{"formula": "MoTaNbC3", "sg": "#164", "xc": "DFT (r2SCAN)", "energy of formation [eV per atom]": -0.45}
{"formula": "HfTa2WC4", "sg": "#25", "xc": "r²SCAN-L", "energy of formation [eV per atom]": -0.58}
{"formula": "ordered PdIn0.25Ga0.75Sn", "sg": "#215", "xc": "hybrid DFT (HSE06)", "energy of formation [eV per atom]": -0.49}
{"formula": "TaGeSi", "sg": "#107", "xc": "DFT (r2SCAN)", "energy of formation [eV per atom]": -0.24}